CoPtO₂ [R3̄m] / LDA / electronic density of states near the Fermi level (within about 0.4 eV) 0.309 states/eV per atom
InAgSSe [R3m], Bi dopant on a S site (BiS), sublattice concentration 1/7 / PBE (remark: doubtful) / electronic density of states near the Fermi level (within about 0.4 eV) 0.286 states/eV per atom